r²SCAN+D3(BJ) predicts that a neutral O vacancy in HfZr2O [Pnna] (32-atom cell, from the pure elements) has a formation energy of 6.1 eV.